Simulation summary

GaSbSe2Te [R3m]; PBEsol+D3; lowest optical phonon at the zone centre (negative if imaginary) 62.75 cm⁻¹
HfSnO4 [Cmmm]; DFT-PBE; lowest optical phonon at the zone centre (negative if imaginary) 118.9 cm⁻¹
ordered Ga0.125Al0.875P [Pm]; DFT (r2SCAN); lowest optical phonon at the zone centre (negative if imaginary) 100.0 cm⁻¹; mean electronic relative permittivity 7.612; long-wavelength refractive index (mean over directions) 2.759
half-Heusler ScNiSb [F-43m]; DFT (r2SCAN); lowest optical phonon at the zone centre (negative if imaginary) 199.5 cm⁻¹
CuPt-ordered In0.5Ga0.5Sb; PET-OMat-S (machine-learned potential); lowest optical phonon at the zone centre (negative if imaginary) 31.25 cm⁻¹
TiNbS4 [P-6m2]; GFN1-xTB (tight binding); lowest optical phonon at the zone centre (negative if imaginary) -33.74 cm⁻¹
RuNiSi4 [P4/mmm]; DFT-PBEsol; lowest optical phonon at the zone centre (negative if imaginary) 131.6 cm⁻¹
ordered HgS0.5Se0.5 [P3m1], +2% [0001] uniaxial strain; DFT-PBEsol; lowest optical phonon at the zone centre (negative if imaginary) 22.54 cm⁻¹
Ni2CuPb [P3m1]; PET-OMat-S (machine-learned potential); lowest optical phonon at the zone centre (negative if imaginary) 23.42 cm⁻¹
Cd3Be3SSe5 [P3m1]; DFT-PBEsol; lowest optical phonon at the zone centre (negative if imaginary) 24.67 cm⁻¹
ordered Hf0.5Zr0.5O2 [P-4m2], under +1.2% shear between [001] and [110]; DFT-PBEsol; lowest optical phonon at the zone centre (negative if imaginary) 98.67 cm⁻¹; mean electronic relative permittivity 5.364
Sb2AlGaN4 [Pm]; SevenNet-l3i5 (machine-learned potential); lowest optical phonon at the zone centre (negative if imaginary) 36.43 cm⁻¹
TiPtSi [Pnma], (001) in-plane biaxial strain of +0.8%; PET-OMAD-S (machine-learned potential); lowest optical phonon at the zone centre (negative if imaginary) 75.56 cm⁻¹
ordered Hg0.5Cd0.5S0.5Te0.5 [R3m]; Stillinger-Weber (force field); lowest optical phonon at the zone centre (negative if imaginary) 55.76 cm⁻¹
CsCl-type CuZr, ε_biax = +3% in the (111) plane, all other strains zero; EAM (force field); lowest optical phonon at the zone centre (negative if imaginary) 186.0 cm⁻¹
NiSi2 [Fm-3m], -0.75% biaxial strain in the (001) plane; MACE-MPA-0 (machine-learned potential); lowest optical phonon at the zone centre (negative if imaginary) 262.9 cm⁻¹